Crystal & Symmetry & System & Functional & Remark & Result \\
\hline
CoPtSi$_{2}$ & - & film, in (010) orientation,, slab thickness of about 12 Å, surface indexed in the ordered cell & r2SCAN & - & average DOS within approximately ±0.2 eV of the Fermi level 0.285 states/eV per atom \\
Ga3Al2P5 & Cm & neutral Ga-on-Al antisite (site 2 of 2), 30-atom cell & HSE06@PBE & - & computed maximum gap around the Fermi energy 2.267 eV; computed electronic gap between occupied and empty levels 2.267 eV \\
LiSi$_{2}$N$_{3}$ & Cmc2$_{1}$ & (110) face, film thickness 9.1 Å & PBE+D3 & doubtful: it includes the strain energy of another functional's geometry & surface energy γ 2.0 J/m2 \\
TiReFeCo & P4mm & (110) face, film thickness 4.2 Å & LDA & - & computed E$_{g}$ 0.0 eV \\
PtNiSi$_{2}$ & P4mm & (110) face, film thickness 6.9 Å & LDA & doubtful & work function Φ 5.2 eV \\
TiSTe & P3m1 & - & PBE+D3(BJ) & - & E$_{form}$ -1.1 eV per atom \\
In5P3Sb2 & Imm2 & (100) surface, 8.6 Å film & r2SCAN & - & computed E$_{g}$ 1.4 eV \\
LiGaTe2 & R3m & (11-20) surface, 11.0 Å film & r2SCAN & doubtful: it includes the strain energy of another functional's geometry & surface energy γ 0.2 J/m2 \\